{"formula": "amorphous InGaZnO4 of low density (5.24 g/cm³)", "case": "Ga atom (bonded to 4 O; 3.26 Å from the defect) at interstitial H (charge -1; as a hydroxyl; nearest metals Ga at 2.6 Å, In at 2.7 Å, In at 2.7 Å, In at 2.9 Å and Zn at 3.0 Å)", "xc": "HSE06 on r²SCAN geometries", "remark": "such values missed their lab check; a learned potential made the glass; metals trap two of the electrons, and in HSE06 such forms are almost never as stable as charge +1; includes a lasting rearrangement of the glass", "quadrupole coupling C_Q of ⁷¹Ga [MHz]": 13.8}